Cr3PtN (Pm-3m)
functional: DFT (PBE)
volume: 11.3 Å³/atom

Nd2Zn3Tl3 (No. 47)
functional: DFT (PBE)
volume: 25.0 Å³/atom

YCrGe3 (No. 194), non-spin-polarized
functional: DFT (PBEsol)
volume: 17.2 Å³/atom

Mn2PdPtNi4 (No. 25)
functional: DFT (PBEsol)
volume: 12.0 Å³/atom

ordered PbZr0.5Hf0.5O3 (No. 107)
functional: DFT (PBE)
volume: 14.7 Å³/atom

ordered W0.25Mo0.75N (No. 43)
functional: DFT (PBE)
volume: 10.1 Å³/atom

IrCo2 (No. 71), ε_biax = +4.5% in the (010) plane
functional: PET-OMat-S (machine-learned potential)
volume: 12.5 Å³/atom

CsReS4 (No. 141)
functional: SevenNet-0 (machine-learned potential)
volume: 31.5 Å³/atom